First-principles data

Calculations on In2Al4N5P [P3m1] (on the lattice of Ga2Al4N5P) with GGA-PBEsol yield a lowest ω_opt(Γ) (< 0 if imaginary) of 23.82 cm-1.
Calculations on Al₃CdRu₂ [Cmmm] with SevenNet-l3i5 (machine-learned potential) yield an atomic volume of 14.7 Å3/atom.
Calculations on C₅PbSi₄ [I4̄m2] with r²SCAN yield an atomic volume of 11.7 Å3/atom.
Calculations on Ag₃Au₅ [Amm2] with r²SCAN+rVV10+SOC yield a heat of formation of -0.06 eV/atom.